Simulation summary

Q: What does r²SCAN give for K2CuMnFeS4 (P4222)?
A: The density is 3.25 g/cm³, the energy above the lowest-energy combination of other phases is 3 meV atom⁻¹ and the atomisation energy per atom is 3.85 eV/atom.